HgAuF4 (space group P-1, triclinic) by r2SCAN meta-GGA → volume 16.1 Å³ per atom
CaCo2B2 (space group Cccm, orthorhombic) by r2SCAN meta-GGA → volume 12.1 Å³ per atom